Simulation summary

Calculations on As5 B4 In4 P2 Sb1 (I-42m) with GGA-PBEsol yield a near-Fermi-level density of states (DOS, window half-width ≈ 0.4 eV) of 0.083 states/eV per atom and a mixing enthalpy with respect to P-4m2 In2B2PSb3 and P-4m2 In2B2PAs3 of -6.085 meV per atom.
With DFT-LDA, we obtain for Au substituting for Pt (Au_Pt) in Hf1 Mg1 Pt2 Sr1 (I-4m2) (substitution level 1/10) a near-Fermi-level density of states (DOS, window half-width ≈ 0.4 eV) of 0.713 states/eV per atom.
Calculations on Li substituting for Cu (Li_Cu) in Cu3Au-type PdCu3 (dopant: Li, 4.17%) with HSE yield a near-Fermi-level density of states (DOS, window half-width ≈ 0.4 eV) of 0.232 states/eV per atom.
Calculations on Ta7BiGa4C4 (P-3m1) (far pair) with GGA-PBEsol yield a near-Fermi-level density of states (DOS, window half-width ≈ 0.4 eV) of 0.404 states/eV per atom.
Calculations on Y2BiO2 (I4/mmm) with HSE yield a near-Fermi-level density of states (DOS, window half-width ≈ 0.4 eV) of 0.108 states/eV per atom.
With r²SCAN, we obtain for Cd substituting for Nb in Nb3Te4 (P63/m) (1 in 18) a near-Fermi-level density of states (DOS, window half-width ≈ 0.4 eV) of 0.373 states/eV per atom.
Calculations on Cu2 Ni3 Ti1 (Imm2) with optB88-vdW yield a near-Fermi-level density of states (DOS, window half-width ≈ 0.4 eV) of 0.772 states/eV per atom and a mixing enthalpy with respect to F-43m TiCu5 and F-43m TiNi5 of 6.665 meV per atom.
With GGA-PBEsol, we obtain for W substituting for Sc (W_Sc) in Ga3 Ge2 Ru1 Sc3 (P31m) (substitution level 1/9) a near-Fermi-level density of states (DOS, window half-width ≈ 0.4 eV) of 0.364 states/eV per atom.
Calculations on Cu substituting for Co (site 3 of 3) in FeCo3B4 (Pm) (16.7% Cu) with GGA-PBEsol yield a near-Fermi-level density of states (DOS, window half-width ≈ 0.4 eV) of 0.419 states/eV per atom, a total spin magnetic moment of the cell of 0.000 Bohr magnetons and a maximum atom-resolved spin moment of 0.000 Bohr magnetons.
With r2SCAN-L, we obtain for a neutral C vacancy (V_C) in C2 N2 Nb1 Zr3 (P-6m2) (32-site supercell) a near-Fermi-level density of states (DOS, window half-width ≈ 0.4 eV) of 0.316 states/eV per atom.
With BEEF-vdW, we obtain for Ir3ZnGa2 (P4/mmm) a near-Fermi-level density of states (DOS, window half-width ≈ 0.4 eV) of 0.208 states/eV per atom.
Calculations on a neutral O vacancy (V_O) in strontium copper oxychloride (I4/mmm) (35-site supercell) with optPBE-vdW yield a near-Fermi-level density of states (DOS, window half-width ≈ 0.4 eV) of 0.103 states/eV per atom.